adsorbed CH3C(CH2)N on Si-terminated CoSi2(111) carrying 2.7 pre-adsorbed Co per nm², slab area 1.12 × 10⁻¹⁴ cm² per cell by rev-vdW-DF2 (remark: this method missed its lab check on clean surfaces) => ΔEf (vs. CH4(g), NH3(g), H2(g)) 2.33 eV, E_ads − E_ads(clean surface), positive if weaker 0.17 eV
an O vacancy holding one H in amorphous In-Sc oxide (In:Sc = 5:1), mean over sites, Fermi level at the conduction band minimum, against ½O2 and ½H2 by HSE06 (relaxed in HSE06) (remark: a learned potential made the glass; not checked against measurements) => charged-state formation energy (q = +1) 3.21 eV